{"formula": "wurtzite GaN", "sg": "P63mc", "case": "Mg on Ga's site next to P on N's site, charge 0, spin 1/2, about C3v symmetry, nucleus: Ga with 4 N at 1.91 to 1.96 Å, 3.74 Å from the atom with the most spin, mean of 6 alike", "xc": "HSE06", "remark": "the isotropic part lacks core polarization", "isotropic hf interaction constant a of ⁶⁹Ga [MHz]": -7.72, "b(⁶⁹Ga) (axial hf term, A∥ = a + 2b) [MHz]": 0.25}